{"formula": "AgZr6Te2", "sg": "P-62m", "xc": "r2SCAN", "unscreened Drude ħω_p [eV]": 2.06, "minimum unscreened plasma energy over polarizations [eV]": 1.06, "position of the lowest plasmon resonance [eV]": 16.89, "solar-weighted absorptance of an optically thick sample [%]": 43, "visible light transmittance of a 10 nm film [%]": 23, "hyperbolic spectral bandwidth Δ(ħω) [eV]": 0.00}